DFT results

crystal; symmetry; functional; result
TiBa3Ge2O9; C2/c, #15; r²SCAN+rVV10; net magnetic moment μ 0.00 Bohr magnetons per atom
Ca6La6O3(BO3)8; P-62m; DFT (r2SCAN); "crystal density 4.54 g/cm^3; E_compound − E_competing phases 17 meV atom⁻¹; cohesion energy 6.73 eV/atom"